First-principles data

Crystal  Space group  System  Method  Remark  Result
monoclinic MoSSe  Cm  +1.5% biaxial strain in the (100) plane  CHGNet 0.3.0+D3(BJ) (machine-learned potential)  -  volume 18.7 Å³ per atom
orthorhombic SnSi3CGe3  Pmm2  -  HSE06  -  lowest optical phonon at the zone centre (negative if imaginary) 98.81 cm⁻¹
hexagonal vanadium(II) sulfide  P-6m2  -  r²SCAN  -  density of states within about 0.2 eV of the Fermi level 0.735 states/eV per atom; mean Fermi velocity 3.534 10⁵ m/s; Drude plasma energy (mean over directions) 4.602 eV; Drude plasma energy (in the basal plane) 4.148 eV; Drude plasma energy (along c) 5.397 eV; resistivity times mean free path, ρλ (mean over directions) 9.354 10⁻¹⁶ Ω m²
orthorhombic MgCuAl  Cmcm  -  PBEsol  -  formation energy -0.14 eV per atom
Rb3K3OSe2  Fmm2  -  WC  -  electron effective mass 0.27 electron masses
AgAl  P2/m  -  rev-vdW-DF2  -  density of states within about 0.2 eV of the Fermi level 0.344 states/eV per atom
tetragonal MgPt2Ga  P4/mmm  -  r²SCAN  -  lowest optical phonon at the zone centre (negative if imaginary) 75.24 cm⁻¹
RbKBaSnI6  R3  -  PBEsol  -  bulk modulus 14 GPa
W3MoS2Se6  Pmm2  -  LDA  -  calculated band gap 0.74 eV
hexagonal KNaTe  P-62m  -  r²SCAN  -  hole mass (harmonic mean over directions) 0.760 m_e
LuScCu4O8  I-4  -  HSE06  -  calculated band gap 0.00 eV
cubic Ca2AgSb  Fm-3m  -  PBEsol  -  formation energy -0.70 eV per atom
monoclinic zinc metavanadate  C2  -1.5% biaxial strain in the (100) plane  PBEsol  -  volume 11.9 Å³ per atom
rhombohedral SrCu  R-3m  -2% uniaxial strain along [0001]  PBEsol  -  calculated band gap 0.00 eV
tetragonal Hf2MnAu  P4/mmm  -  r²SCAN  -  density of states within about 0.2 eV of the Fermi level 0.690 states/eV per atom; mean Fermi velocity 3.704 10⁵ m/s
WCoIr  Imm2  -  r2SCAN+SOC  -  density of states within about 0.2 eV of the Fermi level 0.825 states/eV per atom; largest spin moment on one atom 1.438 μB; largest orbital moment on one atom, in size 0.117 μB
tetragonal Rb2Mg2AsSb  P4mm  -  PBEsol+D3  -  calculated smallest direct gap 1.105 eV
orthorhombic Hg3ZnS2Te2  Pmm2  +2.4% biaxial strain in the (001) plane, other dimensions held  HSE06  -  calculated band gap 0.16 eV
orthorhombic HgBe3S2Se2  Pmm2  -0.8% biaxial strain in the (001) plane  HISS  -  calculated band gap 2.70 eV
monoclinic Ti4Co7Ni  P2/m  at 20 GPa  EAM (force field)  without LO-TO splitting  highest zone-center phonon 491 cm⁻¹
trigonal BaInSb  P3m1  -  AK13  -  calculated smallest direct gap 0.909 eV
monoclinic WMoSiGe3  Cm  -  r²SCAN  -  formation energy -0.07 eV per atom
Ta3AlC2  P63/mmc  at 16 GPa  r²SCAN  -  change in volume -5.780 %
CoCu3  R-3m  -  r²SCAN  -  density of states within about 0.2 eV of the Fermi level 0.454 states/eV per atom; mean Fermi velocity 5.737 10⁵ m/s; spin polarisation near the Fermi level -39.47 %; largest spin moment on one atom 1.944 μB